DFT results

Bi2AsS2 in C2/m / r2SCAN+D4 / density: 7.14 g/cm³ / energy above competing phases: 15 meV/atom
La4Sb3O4 in Amm2 / r2SCAN+rVV10 / volume: 23.3 Å³/atom
Hf2Te in P6_3/mmc / r²SCAN / formation energy: -0.50 eV/atom
Ga3SiCN3 in Pm, (001) surface / r²SCAN (remark: may be polar) / surface energy: 2.17 J/m2
Ba7CaBi16O48 in P-31m / r²SCAN / magnetic moment: 0.00 μB/atom
Cu2ZnSiSe2S2 in C2 / HSE / theoretical band gap: 2.05 eV
Zr2B in R-3m / r2SCAN+rVV10 / shear modulus: 66 GPa / Young's modulus: 168 GPa
Y4Co4Ga in C2/m / r²SCAN / elongation of the equilibrium shape: 1.06 / flatness of the equilibrium shape: 1.266 / share of the equilibrium shape on its main form of face: 21 % / mean surface energy of the equilibrium shape: 1.26 J/m² / formation energy of a 5 nm particle: -0.019 eV per atom / sphericity of the equilibrium shape: 0.93
Ca6Si2O in P2_1/c, Cl at an interstitial site (Cl_i) / the study of a defect (r2SCAN, against HSE06's band edges) / defect's formation energy in mid-gap, under the growth that favours it: 0.69 eV / interstitial's formation energy in mid-gap, from its element: -3.44 eV
BiIn15Te8Se16 in P1, spin-restricted / HSEsol / density: 5.09 g/cm³
Zr3Tc2Tl in P-3m1, (10-13) surface / r²SCAN / surface energy: 1.77 J/m2
(041)-oriented Sr3Au2Zn3 surface in Cmcm / r²SCAN / surface energy: 0.61 J/m2